r2SCANh predicts that 2H delafossite CuAlO2 has a computed band-gap energy of 3.18 eV.